Computed values

compound  case  theory  remark  result
amorphous indium gallium zinc oxide with an atomic ratio of In:Ga:Zn = 1:4:1  O atom (bonded to 1 In, 1 Ga and 1 Zn; 3.40 Å from the defect) at interstitial H (charge -1; as H on metal; nearest metals In at 1.9 Å, Ga at 1.9 Å, Zn at 2.6 Å, Ga at 2.8 Å and Zn at 3.1 Å)  r²SCAN  not checked against measurements; a learned potential made the glass; usually not the lowest form at this charge; includes a lasting rearrangement of the glass; without the cell's charged background, about 0.2 eV higher per unit of positive charge; with the core hole its sign may differ  initial-state O 1s binding energy relative to the average for oxygen in the defect-free film -0.29 eV; O 1s BE shift (initial state only, same atom, defective minus pristine) 0.09 eV
In-Ga-O in the amorphous phase (In:Ga at. ratio 2:1)  O atom (bonded to 3 In and 1 Ga; 3.90 Å from the defect) at interstitial H (charge -1; as a hydroxyl; nearest metals In at 2.6 Å, In at 2.6 Å, In at 2.8 Å, In at 2.9 Å and In at 3.3 Å)  r²SCAN  not checked against measurements; a learned potential made the glass; metals trap two of the electrons, and in HSE06 such forms are almost never as stable as charge +1; without the cell's charged background, about 0.2 eV higher per unit of positive charge; with the core hole its sign may differ  initial-state O 1s binding energy relative to the average for oxygen in the defect-free film 0.07 eV; O 1s BE shift (initial state only, same atom, defective minus pristine) 0.05 eV
amorphous In-Ga-Zn oxide (In:Ga:Zn = 2:3:1)  O atom (bonded to 3 In; 3.77 Å from the defect) at interstitial H (charge +1; as a hydroxyl; nearest metals Ga at 2.4 Å, Ga at 2.5 Å, Ga at 2.6 Å, In at 2.8 Å and Zn at 2.8 Å)  r²SCAN  not checked against measurements; a learned potential made the glass; without the cell's charged background, about 0.2 eV higher per unit of positive charge; with the core hole its sign may differ  initial-state O 1s binding energy relative to the average for oxygen in the defect-free film 0.16 eV; O 1s BE shift (initial state only, same atom, defective minus pristine) 0.07 eV
amorphous indium gallium zinc oxide with an atomic ratio of In:Ga:Zn = 3:1:2  O atom (bonded to 1 In and 2 Ga; 3.21 Å from the defect) at interstitial H (charge +1; as a hydroxyl; nearest metals Zn at 2.4 Å, Zn at 2.5 Å, Zn at 2.7 Å, Zn at 2.8 Å and Ga at 3.1 Å)  r²SCAN  not checked against measurements; a learned potential made the glass; without the cell's charged background, about 0.2 eV higher per unit of positive charge; with the core hole its sign may differ  initial-state O 1s binding energy relative to the average for oxygen in the defect-free film 0.23 eV; O 1s BE shift (initial state only, same atom, defective minus pristine) 0.10 eV
amorphous indium gallium zinc oxide with an atomic ratio of In:Ga:Zn = 2:1:2  O atom (bonded to 2 In and 1 Zn; to 3 In and 1 Zn without the defect; 3.48 Å from the defect) at an O vacancy (charge +2; the missing O was bonded to 2 In, 1 Ga and 1 Zn; nearest metals Ga at 1.6 Å, Zn at 2.1 Å, In at 2.6 Å, In at 2.8 Å and Zn at 3.4 Å)  r²SCAN  not checked against measurements; a learned potential made the glass; without the cell's charged background, about 0.2 eV higher per unit of positive charge; with the core hole its sign may differ  initial-state O 1s binding energy relative to the average for oxygen in the defect-free film -0.56 eV; O 1s BE shift (initial state only, same atom, defective minus pristine) -0.02 eV
amorphous indium gallium zinc oxide with an atomic ratio of In:Ga:Zn = 1:3:2  O atom (bonded to 1 In, 1 Ga and 2 Zn; 3.71 Å from the defect) at an O vacancy holding two H (charge +2; as one H on metal and a hydroxyl; the missing O was bonded to 1 Ga and 3 Zn; nearest metals Zn at 1.8 Å, Zn at 1.9 Å, Ga at 2.2 Å, Zn at 2.9 Å and Ga at 3.3 Å)  r²SCAN  not checked against measurements; a learned potential made the glass; without the cell's charged background, about 0.2 eV higher per unit of positive charge; with the core hole its sign may differ  initial-state O 1s binding energy relative to the average for oxygen in the defect-free film 0.34 eV; O 1s BE shift (initial state only, same atom, defective minus pristine) 0.00 eV
am-Ga₂O₃  O atom (bonded to 3 Ga; 2.76 Å from the defect) at an O vacancy holding two H (charge 0; as two H on metals; the missing O was bonded to 3 Ga; nearest metals Ga at 1.8 Å, Ga at 1.9 Å, Ga at 2.0 Å, Ga at 2.8 Å and Ga at 3.2 Å)  r²SCAN  not checked against measurements; a learned potential made the glass; with the core hole its sign may differ  initial-state O 1s binding energy relative to the average for oxygen in the defect-free film -0.49 eV; O 1s BE shift (initial state only, same atom, defective minus pristine) 0.00 eV
amorphous indium gallium zinc oxide with an atomic ratio of In:Ga:Zn = 2:1:3  O atom (bonded to 1 In, 2 Ga and 1 Zn; 3.32 Å from the defect) at two interstitial H from a split H2 (charge 0; as one H on metal and a hydroxyl; the metals nearest to either H are Zn at 1.7 Å, Zn at 1.8 Å, Zn at 2.2 Å, In at 2.6 Å and In at 2.8 Å)  r²SCAN  not checked against measurements; a learned potential made the glass; with the core hole its sign may differ  initial-state O 1s binding energy relative to the average for oxygen in the defect-free film 0.47 eV; O 1s BE shift (initial state only, same atom, defective minus pristine) 0.02 eV
amorphous In-Ga-Zn oxide (In:Ga:Zn = 1:1:2)  O atom (of a hydroxyl; neighbours Zn at 1.94 Å (which has 4 O), Zn at 2.07 Å (4 O), In at 2.30 Å (6 O); H at 0.985 Å; 0.99 Å from the defect) at an O vacancy holding two H (charge +2; as one H on metal and a hydroxyl; the missing O was bonded to 2 In and 2 Zn; nearest metals Zn at 1.9 Å, In at 2.2 Å, In at 2.5 Å, Zn at 2.6 Å and Ga at 3.3 Å)  r²SCAN  not checked against measurements; a learned potential made the glass; without the cell's charged background, about 0.2 eV higher per unit of positive charge; with the core hole its sign may differ  initial-state O 1s binding energy relative to the average for oxygen in the defect-free film 0.95 eV; O 1s BE shift (initial state only, same atom, defective minus pristine) 1.86 eV
In-Zn-O in the amorphous phase (In:Zn at. ratio 1:5)  O atom (bonded to 4 Zn; 2.76 Å from the defect) at interstitial H (charge -1; as a hydroxyl; nearest metals Zn at 2.4 Å, Zn at 2.4 Å, In at 2.6 Å, Zn at 2.7 Å and In at 2.9 Å)  r²SCAN  not checked against measurements; a learned potential made the glass; it may ionize in a larger cell; metals trap two of the electrons, and in HSE06 such forms are almost never as stable as charge +1; without the cell's charged background, about 0.2 eV higher per unit of positive charge; with the core hole its sign may differ  initial-state O 1s binding energy relative to the average for oxygen in the defect-free film 0.10 eV; O 1s BE shift (initial state only, same atom, defective minus pristine) 0.01 eV
amorphous indium gallium zinc oxide with an atomic ratio of In:Ga:Zn = 1:1:4  O atom (neighbours Ga at 1.87 Å (which has 4 O), Zn at 1.96 Å (4 O), In at 2.07 Å (4 O); 3.14 Å from the defect) at interstitial H (charge -1; as H on metal; nearest metals Zn at 1.9 Å, In at 1.9 Å, Zn at 2.2 Å, Zn at 2.5 Å and Zn at 3.2 Å)  r²SCAN  not checked against measurements; a learned potential made the glass; usually not the lowest form at this charge; includes a lasting rearrangement of the glass; without the cell's charged background, about 0.2 eV higher per unit of positive charge; with the core hole its sign may differ  initial-state O 1s binding energy relative to the average for oxygen in the defect-free film -0.09 eV; O 1s BE shift (initial state only, same atom, defective minus pristine) -0.56 eV
amorphous In-Ga-Zn oxide (In:Ga:Zn = 1:2:1)  O atom (neighbours Ga at 1.87 Å (which has 4 O), Zn at 1.92 Å (4 O), Zn at 1.97 Å (4 O), Zn at 2.06 Å (4 O)), defect-free, quenched sample 7  r²SCAN  not checked against measurements; a learned potential made the glass  initial-state O 1s binding energy relative to the average for oxygen in the defect-free film 0.83 eV
amorphous indium gallium zinc oxide with an atomic ratio of In:Ga:Zn = 5:1:6  O atom (bonded to 4 In; 2.92 Å from the defect) at an O vacancy (charge 0; the missing O was bonded to 3 In; nearest metals In at 1.5 Å, In at 2.2 Å, In at 2.6 Å, In at 3.5 Å and Zn at 3.5 Å)  r²SCAN  not checked against measurements; a learned potential made the glass; includes a lasting rearrangement of the glass; with the core hole its sign may differ  initial-state O 1s binding energy relative to the average for oxygen in the defect-free film 0.09 eV; O 1s BE shift (initial state only, same atom, defective minus pristine) 0.03 eV
amorphous indium gallium zinc oxide with an atomic ratio of In:Ga:Zn = 3:2:1  O atom (bonded to 4 In; 3.11 Å from the defect) at interstitial H (charge -1; as H on metal; nearest metals Zn at 1.8 Å, In at 1.9 Å, Ga at 2.6 Å, Ga at 3.0 Å and In at 3.0 Å)  r²SCAN  not checked against measurements; a learned potential made the glass; usually not the lowest form at this charge; without the cell's charged background, about 0.2 eV higher per unit of positive charge; with the core hole its sign may differ  initial-state O 1s binding energy relative to the average for oxygen in the defect-free film -0.07 eV; O 1s BE shift (initial state only, same atom, defective minus pristine) -0.07 eV
Ga-Zn-O in the amorphous phase (Ga:Zn at. ratio 1:1)  O atom (bonded to 1 Ga and 2 Zn; 3.38 Å from the defect) at interstitial H (charge -1; as H on metal; nearest metals Ga at 1.6 Å, Ga at 2.5 Å, Zn at 2.7 Å, Ga at 2.8 Å and Zn at 3.0 Å)  r²SCAN  not checked against measurements; a learned potential made the glass; usually not the lowest form at this charge; includes a lasting rearrangement of the glass; without the cell's charged background, about 0.2 eV higher per unit of positive charge; with the core hole its sign may differ  initial-state O 1s binding energy relative to the average for oxygen in the defect-free film -0.58 eV; O 1s BE shift (initial state only, same atom, defective minus pristine) -0.15 eV
In-Ga-O in the amorphous phase (In:Ga at. ratio 3:1)  O atom (bonded to 3 In and 1 Ga; 3.91 Å from the defect) at interstitial H (charge -1; as H on metal; nearest metals In at 1.9 Å, In at 1.9 Å, In at 2.4 Å, In at 3.1 Å and In at 3.2 Å)  r²SCAN  not checked against measurements; a learned potential made the glass; usually not the lowest form at this charge; without the cell's charged background, about 0.2 eV higher per unit of positive charge; with the core hole its sign may differ  initial-state O 1s binding energy relative to the average for oxygen in the defect-free film 0.26 eV; O 1s BE shift (initial state only, same atom, defective minus pristine) -0.10 eV